compound, symmetry, case, theory, total energy per atom referenced to zero strain [meV per atom], average in-plane stress (σxx + σyy)/2 (tensile > 0) [GPa]
As4GaIn5N2, Cm, -2% biaxial strain in the (010) plane, DFT (PBEsol), 6.141, -2.118